formula	symmetry	system	theory	remark	result
NaScSi2O6	C2/c	-	GGA-PBEsol	-	E_form -3.0 eV per atom
CaSi2	C2/m	-	r²SCAN	-	unit cell dimension a 6.644 Å; unit-cell edge length b 3.836 Å; lattice parameter c 5.728 Å
MgCdSSe	R3m	-	GGA-PBE	-	D_calc 3.896 g/cc; ⟨d_NN⟩ 2.520 Å; average bond length from Cd to its 4 closest atoms 2.606 Å
GeSiP2	Cm	-	PBE0@PBE	-	computed minimum direct band gap 1.413 eV
PdCdO3	Cc	(010) surface, 7.1 Å film	HSE	-	computed band gap 0.0 eV
Ge3SnSi2N8	P1	-	DFT-LDA	-	E_form -0.7 eV per atom
GaAlO3	-	(100) surface slab, about 12 Å thick (on the ordered crystal's own axes), with Sc for the outermost Al	BLYP	-	VBM depth below vacuum 6.3 eV
ZrTe2	P-3m1	sheet, 4 layers	PBE+D3(BJ)	-	WF 4.9 eV
InGa2As3	P1	-	r²SCAN	-	unit cell dimension a 4.105 Å; unit-cell edge length b 7.136 Å; lattice parameter c 10.87 Å
graphite (C)	P63/mmc	neutral C vacancy (site 1 of 2), 36-atom cell	rev-vdW-DF2	doubtful: the moment doesn't fit the electron count, so bands are partly filled on this k-mesh	total magnetization of the cell 0.747 μB; maximum spin magnetic moment on a single atom 0.128 μB
Sb2SeTe2	R3m	sheet, 2 layers	r2SCAN+D3(BJ)	doubtful	VBM depth below vacuum 4.6 eV
K2NaCl3	P-3m1	neutral point defect H_i, 24-atom cell	GGA-PBE	-	largest atomic shift in the host crystal 0.043 Å
Ga4SbAs3	P-43m	neutral point defect V_Sb, 32-atom cell	WC	doubtful	total magnetization of the cell 0.242 μB; maximum spin magnetic moment on a single atom 0.028 μB
Cd3ZnS2Te2	Cmm2	-	r²SCAN	-	unit cell dimension a 8.592 Å; unit-cell edge length b 8.715 Å; lattice parameter c 6.060 Å
SnPbGe2	R3m	(11-20) face, 6.7 Å film	DFT-LDA	-	electronic DOS in a window of about ±0.2 eV centered on the Fermi energy 0.387 states/eV per atom
Ga5P3As2	Cm	neutral point defect V_As (site 1 of 2), 30-atom cell, from the pure elements	MACE-MPA-0 (machine-learned potential)	-	formation enthalpy 2.5 eV
NaTiWO4	P3m1	isolated sheet, 2 layers	r2SCAN+D3(BJ)	doubtful	WF 6.8 eV
PtRu2GaAl2	Cmmm	(100) face, 6.4 Å film	r2SCAN+rVV10+SOC	-	DOS at the Fermi level 0.613 states/eV per atom
RbKCl2	P4/mmm	(110) face, 9.4 Å film	DFT-LDA	-	⟨d_NN⟩ 3.065 Å; slab thickness between the outermost nuclei 6.360 Å; closest atom–atom distance 3.011 Å
TiNb2Mo2N5	P3m1	-	PET-OMat-S (machine-learned potential)	-	isotropic shear modulus μ (Hill approximation) 186.3 GPa; Hill-averaged Young's modulus 466.2 GPa; c11 543.7 GPa; c12 175.2 GPa; c13 183.6 GPa; c33 647.4 GPa
Sn3Si	P3m1	(11-20) surface, 4.4 Å film, hydrogen-capped	GGA-PBEsol	-	computed minimum direct band gap 2.550 eV
trigonal Mg3Bi2	-	(11-20) face, 4.7 Å film	GGA-PBEsol	-	E_vac − E_CBM 3.6 eV
LiP5	Pna21	(100) face, 10.5 Å film	GGA-PBE	-	VBM depth below vacuum 4.6 eV
TaWMo	Fmm2	(110) face, 5.3 Å film	GGA-PBE	-	electronic DOS in a window of about ±0.2 eV centered on the Fermi energy 1.087 states/eV per atom